Relaxed structures from a DFT study of the reaction O-CrO2Cl* + H2O → O-CrO2(OH)* + HCl (co-reactant's ligand exchange; following O-H* + CrO2Cl2 → O-CrO2Cl* + HCl; the grafted Cr is bonded to one O of the surface) on α-cristobalite SiO2(101) with 4.9 single silanols per nm²

They can include metastable forms and reference structures, such as a clean host or a free molecule. Learned potentials proposed many of the starting structures, and made any amorphous part.

A slab (ClCrH15O66Si32), relaxed in r2SCAN+rVV10 with the first 40 atoms held:
115
Lattice="12.8567 0 0 -2.0524 12.6918 0 0 0 27.5" pbc="T T F"
H 7.08 2.814 6
H 3.353 5.987 6
H -0.375 9.16 6
H 8.755 12.333 6
H 1.73 0.184 6.474
H 10.859 3.357 6.474
H 7.132 6.53 6.474
H 3.405 9.703 6.474
O 5.86 1.102 7.332
O 2.133 4.275 7.332
O 11.262 7.448 7.332
O 7.535 10.621 7.332
Si 6.589 2.542 7.355
Si 2.862 5.715 7.355
Si -0.866 8.888 7.355
Si 8.264 12.061 7.355
Si 2.254 0.295 7.843
O 9.267 0.518 7.773
Si 11.383 3.467 7.843
O 5.539 3.691 7.773
Si 7.656 6.64 7.843
O 1.812 6.864 7.773
Si 3.929 9.813 7.843
O 10.941 10.037 7.773
O 0 2.816 7.898
O 9.129 5.989 7.898
O 5.402 9.162 7.898
O 1.675 12.335 7.898
Si 5.232 0.017 8.345
O 2.383 1.84 8.29
Si 1.505 3.19 8.345
O 11.512 5.013 8.29
Si 10.634 6.363 8.345
O 7.785 8.186 8.29
Si 6.907 9.536 8.345
O 4.058 11.358 8.29
O 7.806 2.577 8.414
O 4.078 5.75 8.414
O 0.351 8.923 8.414
O 9.481 12.096 8.414
Si 9.109 1.722 8.848
Si 10.777 11.237 8.85
O 10.409 2.678 8.863
Si 5.378 4.891 8.853
O 6.679 5.848 8.862
Si 1.649 8.063 8.853
O 2.951 9.021 8.864
O -0.774 12.188 8.865
O 5.234 0.637 9.837
O 1.54 3.838 9.819
O 10.674 7.017 9.816
O 6.908 10.17 9.832
O 5.202 4.301 10.347
O 1.451 7.485 10.348
O 10.541 10.659 10.338
O 8.948 1.152 10.352
O 0.16 2.125 11.235
O 9.214 5.347 11.203
Si 4.596 0.413 11.301
Si 0.893 3.569 11.266
Si 10.005 6.759 11.255
O 5.482 8.53 11.304
Si 6.286 9.93 11.3
O 1.768 11.687 11.324
O -0.162 4.744 11.607
O 8.987 7.959 11.6
O 3.595 1.624 11.659
O 5.289 11.153 11.669
Si 9.471 1.39 11.868
Si 5.7 4.523 11.874
Si 1.945 7.659 11.882
Si 11.078 10.827 11.855
O -0.313 10.17 11.984
O 10.93 0.76 12.118
O 7.174 3.905 12.108
O 3.419 7.041 12.083
O 9.582 2.954 12.238
O 5.821 6.091 12.226
Si 8.713 4.311 12.349
O 2.054 9.218 12.295
O -1.624 12.384 12.256
O 5.8 0.454 12.389
Si 12.488 1.09 12.373
O 2.054 3.624 12.388
O 11.165 6.755 12.382
Si 4.95 7.442 12.393
O 7.47 9.955 12.397
Si 1.2 10.585 12.369
Si -0.381 5.879 12.744
Si 5.094 12.34 12.736
O 8.412 0.632 12.832
Si 3.373 2.775 12.785
O 4.662 3.749 12.842
O 0.901 6.86 12.829
Si 8.774 9.07 12.762
O 10.056 10.054 12.843
O -0.138 1.765 13.837
O 8.928 5.008 13.808
O 1.33 11.274 13.832
O 5.072 8.04 13.891
H 0.765 1.72 14.184
O 3.002 2.133 14.226
H 9.828 4.96 14.161
O -0.746 5.174 14.166
H 5.956 8.195 14.243
O 8.441 8.343 14.175
O 4.895 11.675 14.234
H 8.722 7.427 14.283
H -0.342 4.32 14.356
H 1.431 10.72 14.611
H 3.643 1.557 14.666
O 5.171 0.604 15.443
Cr 4.028 12.04 15.671
O 3.141 10.82 16.081
Cl 5.387 12.458 17.23

A slab (ClCrH17O67Si32), relaxed in r2SCAN+rVV10 with the first 40 atoms held:
118
Lattice="12.8567 0 0 -2.0524 12.6918 0 0 0 27.5" pbc="T T F"
H 7.08 2.814 6
H 3.353 5.987 6
H -0.375 9.16 6
H 8.755 12.333 6
H 1.73 0.184 6.474
H 10.859 3.357 6.474
H 7.132 6.53 6.474
H 3.405 9.703 6.474
O 5.86 1.102 7.332
O 2.133 4.275 7.332
O 11.262 7.448 7.332
O 7.535 10.621 7.332
Si 6.589 2.542 7.355
Si 2.862 5.715 7.355
Si -0.866 8.888 7.355
Si 8.264 12.061 7.355
Si 2.254 0.295 7.843
O 9.267 0.518 7.773
Si 11.383 3.467 7.843
O 5.539 3.691 7.773
Si 7.656 6.64 7.843
O 1.812 6.864 7.773
Si 3.929 9.813 7.843
O 10.941 10.037 7.773
O 0 2.816 7.898
O 9.129 5.989 7.898
O 5.402 9.162 7.898
O 1.675 12.335 7.898
Si 5.232 0.017 8.345
O 2.383 1.84 8.29
Si 1.505 3.19 8.345
O 11.512 5.013 8.29
Si 10.634 6.363 8.345
O 7.785 8.186 8.29
Si 6.907 9.536 8.345
O 4.058 11.358 8.29
O 7.806 2.577 8.414
O 4.078 5.75 8.414
O 0.351 8.923 8.414
O 9.481 12.096 8.414
Si 9.11 1.723 8.849
Si 1.643 8.061 8.849
Si 10.779 11.238 8.847
O 10.409 2.678 8.863
Si 5.377 4.892 8.859
O 6.68 5.848 8.861
O 2.951 9.015 8.866
O -0.773 12.19 8.865
O 5.245 0.638 9.837
O 1.548 3.846 9.814
O 10.691 7.019 9.813
O 6.907 10.127 9.856
O 1.378 7.472 10.325
O 10.558 10.662 10.337
O 8.955 1.159 10.358
O 5.207 4.321 10.361
O 0.191 2.106 11.211
O 9.242 5.331 11.187
Si 4.629 0.388 11.306
Si 0.912 3.555 11.26
Si 10.036 6.739 11.25
Si 6.326 9.889 11.345
O 1.842 11.641 11.322
O 5.52 8.501 11.409
O -0.158 4.709 11.617
O 9.015 7.937 11.601
O 3.603 1.57 11.683
O 5.345 11.124 11.726
Si 1.947 7.602 11.834
Si -1.727 10.83 11.841
Si 9.497 1.394 11.868
Si 5.703 4.519 11.895
O 3.413 6.947 11.885
O -0.264 10.169 11.954
O 10.958 0.761 12.102
O 7.189 3.912 12.099
O 9.597 2.955 12.254
Si 8.726 4.313 12.343
O 5.799 6.07 12.315
O 2.088 9.155 12.266
O -1.586 12.384 12.253
O 5.843 0.443 12.385
Si 12.518 1.086 12.359
O 2.08 3.604 12.372
O 11.194 6.738 12.377
Si 4.873 7.4 12.427
O 7.53 9.922 12.433
Si 1.259 10.535 12.353
O 8.453 0.629 12.844
Si 3.384 2.743 12.789
O 4.687 3.693 12.846
Si -0.362 5.85 12.75
O 0.932 6.814 12.824
Si 8.858 9.052 12.759
O 10.118 10.053 12.834
Si 5.134 12.34 12.754
O -0.113 1.772 13.818
O 8.937 5.038 13.791
O 1.399 11.203 13.825
O 4.697 7.939 13.916
H 0.791 1.737 14.165
O 2.981 2.12 14.231
H 9.834 4.99 14.152
O -0.739 5.153 14.172
H 8.694 7.353 14.21
O 8.674 8.319 14.205
O 4.943 11.709 14.274
H -0.355 4.289 14.357
H 5.349 8.443 14.463
H 1.491 10.632 14.593
H 3.611 1.545 14.686
H 6.341 10.229 14.962
H 7.25 9.013 15.178
O 5.15 0.617 15.425
O 6.368 9.366 15.389
Cr 4.036 12.084 15.697
O 3.177 10.852 16.121
Cl 5.363 12.574 17.258

A slab (ClCrH17O67Si32), relaxed in r2SCAN+rVV10 with the first 40 atoms held:
118
Lattice="12.8567 0 0 -2.0524 12.6918 0 0 0 27.5" pbc="T T F"
H 7.08 2.814 6
H 3.353 5.987 6
H -0.375 9.16 6
H 8.755 12.333 6
H 1.73 0.184 6.474
H 10.859 3.357 6.474
H 7.132 6.53 6.474
H 3.405 9.703 6.474
O 5.86 1.102 7.332
O 2.133 4.275 7.332
O 11.262 7.448 7.332
O 7.535 10.621 7.332
Si 6.589 2.542 7.355
Si 2.862 5.715 7.355
Si -0.866 8.888 7.355
Si 8.264 12.061 7.355
Si 2.254 0.295 7.843
O 9.267 0.518 7.773
Si 11.383 3.467 7.843
O 5.539 3.691 7.773
Si 7.656 6.64 7.843
O 1.812 6.864 7.773
Si 3.929 9.813 7.843
O 10.941 10.037 7.773
O 0 2.816 7.898
O 9.129 5.989 7.898
O 5.402 9.162 7.898
O 1.675 12.335 7.898
Si 5.232 0.017 8.345
O 2.383 1.84 8.29
Si 1.505 3.19 8.345
O 11.512 5.013 8.29
Si 10.634 6.363 8.345
O 7.785 8.186 8.29
Si 6.907 9.536 8.345
O 4.058 11.358 8.29
O 7.806 2.577 8.414
O 4.078 5.75 8.414
O 0.351 8.923 8.414
O 9.481 12.096 8.414
Si 9.109 1.723 8.849
Si 1.643 8.062 8.85
Si 10.778 11.238 8.846
O 10.409 2.678 8.863
Si 5.377 4.893 8.858
O 6.681 5.848 8.862
O 2.951 9.015 8.867
O -0.773 12.189 8.866
O 5.251 0.636 9.837
O 1.553 3.835 9.821
O 10.688 7.019 9.813
O 6.91 10.128 9.853
O 1.378 7.476 10.328
O 10.547 10.662 10.336
O 8.953 1.161 10.357
O 5.206 4.327 10.362
O 0.184 2.098 11.215
O 9.243 5.326 11.184
Si 4.631 0.38 11.303
Si 0.916 3.542 11.267
Si 10.035 6.736 11.251
Si 6.32 9.89 11.338
O 1.836 11.637 11.306
O 5.515 8.498 11.395
O -0.148 4.702 11.622
O 9.012 7.929 11.611
O 3.604 1.565 11.672
O 5.334 11.125 11.703
Si 1.941 7.607 11.839
Si -1.738 10.825 11.839
Si 9.485 1.39 11.871
Si 5.7 4.522 11.896
O 3.408 6.954 11.896
O -0.274 10.163 11.939
O 10.946 0.756 12.104
O 7.186 3.917 12.101
O 9.592 2.952 12.259
Si 8.725 4.312 12.343
O 5.793 6.073 12.324
O 2.077 9.159 12.275
Si 1.245 10.539 12.342
O -1.597 12.377 12.259
O 5.832 0.432 12.392
Si 12.505 1.079 12.361
O 2.076 3.577 12.392
O 11.194 6.729 12.376
Si 4.872 7.407 12.422
O 7.52 9.916 12.427
O 8.434 0.63 12.837
Si 3.393 2.726 12.79
O 4.684 3.693 12.843
Si -0.361 5.845 12.751
O 0.929 6.815 12.828
Si 8.844 9.052 12.76
O 10.112 10.045 12.836
Si 5.127 12.323 12.752
O -0.126 1.766 13.821
O 8.937 5.044 13.789
O 1.367 11.223 13.809
O 4.701 7.965 13.907
H 9.835 4.991 14.147
H 0.773 1.714 14.176
O 3.029 2.085 14.236
O -0.735 5.147 14.175
H 8.69 7.348 14.195
O 8.65 8.314 14.206
O 4.954 11.667 14.25
H -0.367 4.273 14.345
H 5.366 8.406 14.484
H 1.426 10.651 14.579
H 3.65 1.475 14.653
H 7.285 8.918 15.252
O 5.151 0.356 15.62
O 6.398 9.179 15.563
Cr 4.146 11.889 15.744
Cl 3.141 10.105 16.339
H 6.33 8.868 16.469
O 5.173 12.254 16.855

A slab (ClCrH17O67Si32), relaxed in r2SCAN+rVV10 with the first 40 atoms held:
118
Lattice="12.8567 0 0 -2.0524 12.6918 0 0 0 27.5" pbc="T T F"
H 7.08 2.814 6
H 3.353 5.987 6
H -0.375 9.16 6
H 8.755 12.333 6
H 1.73 0.184 6.474
H 10.859 3.357 6.474
H 7.132 6.53 6.474
H 3.405 9.703 6.474
O 5.86 1.102 7.332
O 2.133 4.275 7.332
O 11.262 7.448 7.332
O 7.535 10.621 7.332
Si 6.589 2.542 7.355
Si 2.862 5.715 7.355
Si -0.866 8.888 7.355
Si 8.264 12.061 7.355
Si 2.254 0.295 7.843
O 9.267 0.518 7.773
Si 11.383 3.467 7.843
O 5.539 3.691 7.773
Si 7.656 6.64 7.843
O 1.812 6.864 7.773
Si 3.929 9.813 7.843
O 10.941 10.037 7.773
O 0 2.816 7.898
O 9.129 5.989 7.898
O 5.402 9.162 7.898
O 1.675 12.335 7.898
Si 5.232 0.017 8.345
O 2.383 1.84 8.29
Si 1.505 3.19 8.345
O 11.512 5.013 8.29
Si 10.634 6.363 8.345
O 7.785 8.186 8.29
Si 6.907 9.536 8.345
O 4.058 11.358 8.29
O 7.806 2.577 8.414
O 4.078 5.75 8.414
O 0.351 8.923 8.414
O 9.481 12.096 8.414
Si 9.11 1.723 8.848
Si 10.775 11.237 8.845
O 10.41 2.678 8.864
Si 5.378 4.894 8.857
O 6.681 5.848 8.862
Si 1.643 8.062 8.854
O 2.951 9.016 8.865
O -0.772 12.186 8.867
O 5.245 0.619 9.847
O 1.556 3.839 9.818
O 10.696 7.02 9.811
O 6.921 10.129 9.852
O 1.392 7.482 10.336
O 10.513 10.663 10.327
O 8.95 1.162 10.357
O 5.21 4.324 10.361
O 0.211 2.087 11.21
O 9.257 5.318 11.175
Si 10.045 6.73 11.247
Si 4.65 0.372 11.325
Si 0.926 3.538 11.266
Si 6.334 9.883 11.336
O 5.518 8.499 11.381
O 1.877 11.623 11.388
O -0.147 4.687 11.629
O 9.015 7.918 11.606
O 3.626 1.557 11.706
O 5.356 11.124 11.703
O -0.282 10.132 11.849
Si -1.741 10.809 11.82
Si 9.504 1.388 11.863
Si 5.714 4.527 11.891
O 3.415 6.967 11.918
Si 1.944 7.616 11.854
O 10.965 0.751 12.077
O 7.199 3.918 12.096
O -1.583 12.359 12.243
Si 12.524 1.062 12.348
O 9.606 2.948 12.257
Si 8.739 4.309 12.337
O 5.806 6.078 12.314
O 2.066 9.164 12.302
O 5.863 0.433 12.407
O 2.091 3.579 12.384
O 11.201 6.723 12.374
Si 4.887 7.413 12.422
O 7.527 9.898 12.433
Si 1.195 10.522 12.372
O 8.467 0.624 12.843
Si 3.408 2.74 12.799
O 4.702 3.702 12.847
Si -0.356 5.837 12.753
O 0.936 6.8 12.827
Si 8.856 9.038 12.758
O 10.12 10.034 12.83
Si 5.161 12.321 12.752
O -0.121 1.746 13.812
O 8.953 5.042 13.782
O 4.75 7.978 13.908
O 1.034 11.082 13.875
H 9.853 4.992 14.138
H 0.767 1.677 14.189
O -0.74 5.141 14.176
H 8.717 7.325 14.184
O 8.676 8.291 14.202
O 3.042 2.129 14.259
H 1.657 11.689 14.288
O 4.985 11.662 14.254
H -0.367 4.27 14.352
H 5.428 8.41 14.475
H 3.702 1.615 14.741
H 7.348 8.889 15.255
O 4.887 0.075 15.381
O 6.466 9.165 15.571
Cr 4.084 11.845 15.694
Cl 3.374 9.986 16.38
H 6.38 8.813 16.461
O 4.952 12.515 16.796

A slab (ClCrH17O67Si32), relaxed in r2SCAN+rVV10 with the first 40 atoms held:
118
Lattice="12.8567 0 0 -2.0524 12.6918 0 0 0 27.5" pbc="T T F"
H 7.08 2.814 6
H 3.353 5.987 6
H -0.375 9.16 6
H 8.755 12.333 6
H 1.73 0.184 6.474
H 10.859 3.357 6.474
H 7.132 6.53 6.474
H 3.405 9.703 6.474
O 5.86 1.102 7.332
O 2.133 4.275 7.332
O 11.262 7.448 7.332
O 7.535 10.621 7.332
Si 6.589 2.542 7.355
Si 2.862 5.715 7.355
Si -0.866 8.888 7.355
Si 8.264 12.061 7.355
Si 2.254 0.294 7.843
O 9.266 0.518 7.774
Si 11.383 3.467 7.843
O 5.539 3.691 7.774
Si 7.656 6.64 7.843
O 1.812 6.864 7.774
Si 3.929 9.813 7.843
O 10.942 10.037 7.774
O 0 2.816 7.898
O 9.129 5.989 7.898
O 5.402 9.162 7.898
O 1.675 12.335 7.898
Si 5.232 0.017 8.345
O 2.383 1.84 8.29
Si 1.505 3.19 8.345
O 11.512 5.013 8.29
Si 10.634 6.363 8.345
O 7.785 8.186 8.29
Si 6.907 9.536 8.345
O 4.058 11.358 8.29
O 7.806 2.577 8.414
O 4.078 5.75 8.414
O 0.351 8.923 8.414
O 9.48 12.096 8.414
Si 9.104 1.721 8.844
Si 5.381 4.894 8.845
Si 10.776 11.236 8.85
O 10.409 2.672 8.866
O 6.68 5.852 8.862
Si 1.649 8.064 8.858
O 2.952 9.02 8.862
O -0.775 12.19 8.866
O 5.236 0.634 9.839
O 1.55 3.796 9.843
O 10.678 7.02 9.816
O 6.918 10.181 9.827
O 8.886 1.148 10.337
O 5.227 4.293 10.334
O 10.539 10.654 10.335
O 1.466 7.489 10.356
O 9.275 5.322 11.213
Si 4.607 0.4 11.305
O 0.121 2.141 11.294
Si 0.91 3.551 11.302
Si 10.033 6.751 11.263
O 5.488 8.537 11.281
Si 6.292 9.934 11.29
O 1.779 11.679 11.335
O -0.105 4.762 11.633
O 8.994 7.931 11.62
O 3.613 1.619 11.673
O 5.292 11.152 11.664
Si 9.458 1.35 11.835
Si 5.753 4.541 11.845
Si 1.973 7.682 11.888
Si 11.082 10.816 11.85
O 10.905 0.666 11.977
O -0.307 10.168 11.977
O 7.217 3.907 12.094
O 3.444 7.048 12.086
O 9.616 2.909 12.22
O 5.867 6.108 12.183
Si 8.766 4.277 12.347
O 2.087 9.241 12.281
O -1.627 12.373 12.262
O 5.807 0.452 12.399
Si 12.428 1.051 12.363
O 2.066 3.565 12.443
O 11.2 6.768 12.382
Si 4.979 7.447 12.377
O 7.476 9.947 12.388
Si 1.199 10.585 12.397
Si 5.096 12.327 12.742
O 8.417 0.617 12.837
Si 3.44 2.79 12.781
O 4.705 3.786 12.815
Si -0.342 5.904 12.758
O 0.936 6.887 12.846
Si 8.776 9.062 12.761
O 10.062 10.04 12.84
O 12.555 1.683 13.849
O 8.983 4.946 13.817
O 5.133 8.031 13.876
O 1.327 11.155 13.898
H 9.89 4.917 14.155
O -0.718 5.201 14.181
H 6.025 8.177 14.212
O 8.425 8.36 14.184
O 4.897 11.65 14.233
O 3.287 2.162 14.284
H 8.771 7.475 14.343
H 0.625 11.696 14.305
H -0.276 4.373 14.396
H 0.208 1.138 14.478
H 4.107 1.837 14.691
H 2.227 0.986 14.937
O 1.633 0.237 15.174
O 5.251 0.614 15.542
Cr 4.178 12.089 15.73
H 1.718 0.118 16.124
O 3.411 10.882 16.339
Cl 5.702 12.664 17.08

A slab (ClCrH15O66Si32), relaxed in r2SCAN+rVV10 with the first 40 atoms held:
115
Lattice="12.8567 0 0 -2.0524 12.6918 0 0 0 27.5" pbc="T T F"
H 7.08 2.814 6
H 3.353 5.987 6
H -0.375 9.16 6
H 8.755 12.333 6
H 1.73 0.184 6.474
H 10.859 3.357 6.474
H 7.132 6.53 6.474
H 3.405 9.703 6.474
O 5.86 1.102 7.332
O 2.133 4.275 7.332
O 11.262 7.448 7.332
O 7.535 10.621 7.332
Si 6.589 2.542 7.355
Si 2.862 5.715 7.355
Si -0.866 8.888 7.355
Si 8.264 12.061 7.355
Si 2.254 0.294 7.843
O 9.266 0.518 7.774
Si 11.383 3.467 7.843
O 5.539 3.691 7.774
Si 7.656 6.64 7.843
O 1.812 6.864 7.774
Si 3.929 9.813 7.843
O 10.942 10.037 7.774
O 0 2.816 7.898
O 9.129 5.989 7.898
O 5.402 9.162 7.898
O 1.675 12.335 7.898
Si 5.232 0.017 8.345
O 2.383 1.84 8.29
Si 1.505 3.19 8.345
O 11.512 5.013 8.29
Si 10.634 6.363 8.345
O 7.785 8.186 8.29
Si 6.907 9.536 8.345
O 4.058 11.358 8.29
O 7.806 2.577 8.414
O 4.078 5.75 8.414
O 0.351 8.923 8.414
O 9.48 12.096 8.414
Si 9.108 1.722 8.848
Si 1.65 8.066 8.849
Si 10.776 11.236 8.849
O 10.409 2.676 8.864
Si 5.376 4.892 8.851
O 6.679 5.847 8.864
O 2.953 9.021 8.865
O -0.773 12.187 8.866
O 5.264 0.637 9.837
O 1.524 3.826 9.829
O 10.682 7.005 9.821
O 6.918 10.163 9.834
O 8.933 1.151 10.348
O 5.174 4.314 10.345
O 1.456 7.49 10.343
O 10.542 10.642 10.331
O 9.241 5.337 11.237
Si 4.634 0.387 11.299
O 0.195 2.114 11.29
Si 0.92 3.561 11.302
Si 10.05 6.739 11.276
O 5.545 8.48 11.311
Si 6.325 9.894 11.306
O 1.824 11.65 11.289
O 9.031 7.94 11.628
O 3.624 1.579 11.672
O -0.123 4.734 11.677
O 5.298 11.089 11.69
Si -1.747 10.803 11.837
Si 9.489 1.362 11.856
Si 5.725 4.48 11.859
Si 1.979 7.653 11.864
O -0.276 10.138 11.929
O 10.944 0.707 12.046
O 7.199 3.843 11.999
O 3.455 7.023 12.035
O -1.594 12.357 12.236
O 9.597 2.917 12.262
Si 8.721 4.27 12.342
O 5.858 6.041 12.268
O 2.111 9.211 12.296
Si 1.227 10.567 12.328
O 5.827 0.406 12.404
Si 12.488 1.049 12.379
O 2.116 3.602 12.388
O 11.213 6.729 12.391
Si 4.986 7.392 12.379
O 7.514 9.936 12.394
Si 5.127 12.298 12.737
O 8.441 0.588 12.822
Si 3.414 2.736 12.796
O 4.716 3.695 12.844
Si -0.32 5.888 12.807
O 0.959 6.879 12.836
Si 8.822 9.06 12.778
O 10.117 10.023 12.848
O 8.934 4.865 13.837
O 1.327 11.287 13.781
O -0.258 1.648 13.877
O 5.207 7.96 13.89
H 8.708 5.783 14.025
H 0.619 1.828 14.235
O 3.066 2.094 14.241
O 8.568 8.318 14.203
O 4.978 11.62 14.237
O -0.462 5.287 14.296
H 4.518 8.491 14.299
H 11.602 4.781 14.497
H 3.66 1.441 14.629
H 7.674 8.396 14.553
H 1.108 10.78 14.566
O 5.11 0.185 15.668
Cr 4.121 11.732 15.716
Cl 3.167 9.857 16.12
O 5.118 12.013 16.877

A slab (ClCrH15O66Si32), relaxed in r2SCAN+rVV10 with the first 40 atoms held:
115
Lattice="12.8567 0 0 -2.0524 12.6918 0 0 0 27.5" pbc="T T F"
H 7.08 2.814 6
H 3.353 5.987 6
H -0.375 9.16 6
H 8.755 12.333 6
H 1.73 0.184 6.474
H 10.859 3.357 6.474
H 7.132 6.53 6.474
H 3.405 9.703 6.474
O 5.86 1.102 7.332
O 2.133 4.275 7.332
O 11.262 7.448 7.332
O 7.535 10.621 7.332
Si 6.589 2.542 7.355
Si 2.862 5.715 7.355
Si -0.866 8.888 7.355
Si 8.264 12.061 7.355
Si 2.254 0.294 7.843
O 9.266 0.518 7.774
Si 11.383 3.467 7.843
O 5.539 3.691 7.774
Si 7.656 6.64 7.843
O 1.812 6.864 7.774
Si 3.929 9.813 7.843
O 10.942 10.037 7.774
O 0 2.816 7.898
O 9.129 5.989 7.898
O 5.402 9.162 7.898
O 1.675 12.335 7.898
Si 5.232 0.017 8.345
O 2.383 1.84 8.29
Si 1.505 3.19 8.345
O 11.512 5.013 8.29
Si 10.634 6.363 8.345
O 7.785 8.186 8.29
Si 6.907 9.536 8.345
O 4.058 11.358 8.29
O 7.806 2.577 8.414
O 4.078 5.75 8.414
O 0.351 8.923 8.414
O 9.48 12.096 8.414
Si 9.108 1.721 8.848
Si 10.776 11.238 8.849
O 10.409 2.677 8.864
Si 5.378 4.891 8.853
O 6.679 5.849 8.863
Si 1.649 8.064 8.856
O 2.952 9.021 8.864
O -0.773 12.188 8.866
O 5.25 0.64 9.833
O 1.539 3.824 9.828
O 10.67 7.016 9.816
O 6.906 10.17 9.832
O 8.94 1.144 10.348
O 5.203 4.298 10.345
O 10.529 10.675 10.341
O 1.456 7.495 10.355
O 0.144 2.115 11.243
O 9.22 5.341 11.209
Si 4.603 0.398 11.287
Si 0.89 3.553 11.276
Si 10.007 6.755 11.257
O 5.496 8.519 11.306
Si 6.287 9.926 11.3
O 1.775 11.672 11.297
O 3.59 1.605 11.636
O -0.148 4.738 11.626
O 8.988 7.953 11.608
O 5.283 11.143 11.672
Si 9.461 1.375 11.863
Si 5.705 4.515 11.872
Si 1.95 7.672 11.891
Si 11.075 10.826 11.855
O -0.313 10.177 11.96
O 10.917 0.731 12.106
O 7.179 3.898 12.106
O 3.423 7.05 12.088
O 9.586 2.939 12.23
O 5.816 6.079 12.232
O 2.058 9.23 12.304
O -1.62 12.382 12.285
O 5.789 0.439 12.393
Si 12.467 1.08 12.376
O 2.048 3.575 12.407
Si 8.721 4.299 12.351
O 11.172 6.755 12.378
Si 4.957 7.439 12.399
O 7.475 9.959 12.394
Si 1.197 10.587 12.365
Si 5.085 12.325 12.744
O 8.399 0.626 12.829
Si 3.387 2.746 12.774
O 4.667 3.728 12.835
Si -0.374 5.885 12.751
O 0.908 6.863 12.831
Si 8.773 9.07 12.764
O 10.06 10.049 12.843
O -0.192 1.759 13.844
O 8.936 4.983 13.813
O 5.087 8.035 13.895
O 1.329 11.178 13.87
H 0.897 12.011 14.078
H 0.7 1.733 14.213
O 3.062 2.056 14.21
H 9.838 4.942 14.163
O -0.752 5.193 14.176
H 5.97 8.194 14.247
O 8.43 8.355 14.181
O 4.893 11.664 14.24
H 8.748 7.457 14.321
H -0.328 4.357 14.395
H 3.792 1.69 14.731
O 5.137 0.581 15.456
Cr 4.134 12.128 15.714
O 3.433 10.904 16.363
Cl 7.657 0.163 17.044

A slab (CrH16O67Si32), relaxed in r2SCAN+rVV10 with the first 40 atoms held:
116
Lattice="12.8567 0 0 -2.0524 12.6918 0 0 0 27.5" pbc="T T F"
H 7.08 2.814 6
H 3.353 5.987 6
H -0.375 9.16 6
H 8.755 12.333 6
H 1.73 0.184 6.474
H 10.859 3.357 6.474
H 7.132 6.53 6.474
H 3.405 9.703 6.474
O 5.86 1.102 7.332
O 2.133 4.275 7.332
O 11.262 7.448 7.332
O 7.535 10.621 7.332
Si 6.589 2.542 7.355
Si 2.862 5.715 7.355
Si -0.866 8.888 7.355
Si 8.264 12.061 7.355
Si 2.254 0.295 7.843
O 9.267 0.518 7.773
Si 11.383 3.467 7.843
O 5.539 3.691 7.773
Si 7.656 6.64 7.843
O 1.812 6.864 7.773
Si 3.929 9.813 7.843
O 10.941 10.037 7.773
O 0 2.816 7.898
O 9.129 5.989 7.898
O 5.402 9.162 7.898
O 1.675 12.335 7.898
Si 5.232 0.017 8.345
O 2.383 1.84 8.29
Si 1.505 3.19 8.345
O 11.512 5.013 8.29
Si 10.634 6.363 8.345
O 7.785 8.186 8.29
Si 6.907 9.536 8.345
O 4.058 11.358 8.29
O 7.806 2.577 8.414
O 4.078 5.75 8.414
O 0.351 8.923 8.414
O 9.481 12.096 8.414
Si 9.11 1.722 8.846
O 10.408 2.68 8.861
Si 5.378 4.892 8.852
O 6.678 5.85 8.863
Si 1.649 8.064 8.852
O 2.953 9.02 8.865
Si 10.775 11.237 8.851
O -0.774 12.187 8.865
O 5.253 0.627 9.843
O 1.535 3.835 9.822
O 10.667 7.022 9.815
O 6.903 10.161 9.833
O 8.949 1.148 10.344
O 5.2 4.309 10.349
O 1.459 7.478 10.346
O 10.531 10.667 10.341
O 0.132 2.144 11.244
O 9.173 5.387 11.206
Si 4.598 0.41 11.301
Si 0.881 3.579 11.27
Si 9.985 6.785 11.251
Si 6.269 9.972 11.3
O 1.732 11.705 11.307
O 5.451 8.573 11.352
O 3.606 1.642 11.625
O -0.158 4.769 11.605
O 8.981 8 11.586
O 5.287 11.213 11.626
Si 9.452 1.413 11.86
Si 5.689 4.53 11.879
Si 1.923 7.679 11.883
Si 11.061 10.844 11.861
O -0.33 10.187 11.987
O 10.904 0.771 12.129
O 7.162 3.922 12.126
O 3.396 7.064 12.132
O 9.584 2.985 12.192
O 5.802 6.106 12.225
Si 8.705 4.33 12.348
O 2.046 9.242 12.268
O -1.643 12.403 12.255
O 5.759 0.43 12.435
Si 12.461 1.105 12.38
O 2.046 3.624 12.392
O 11.143 6.769 12.38
Si 4.934 7.451 12.398
O 7.452 9.992 12.396
Si 1.182 10.606 12.366
Si -0.4 5.899 12.743
O 8.368 0.702 12.818
Si 3.368 2.77 12.766
O 4.642 3.765 12.843
O 0.875 6.892 12.831
Si 8.751 9.101 12.755
Si 5.091 12.354 12.757
O 10.039 10.073 12.852
O -0.165 1.78 13.843
O 8.934 5.002 13.813
O 1.31 11.251 13.847
O 5.084 8.016 13.931
H 0.732 1.718 14.201
O 3.008 2.082 14.194
H 9.835 4.952 14.16
O -0.765 5.191 14.162
O 8.37 8.361 14.152
O 5.026 11.633 14.207
H 8.759 7.498 14.331
H 5.988 8.133 14.257
H -0.355 4.342 14.362
H 3.535 1.34 14.507
H 1.69 10.665 14.516
H 3.826 8.933 14.87
O 3.274 9.677 15.21
Cr 4.278 11.035 15.649
O 3.34 12.1 16.308
O 5.398 10.587 16.643
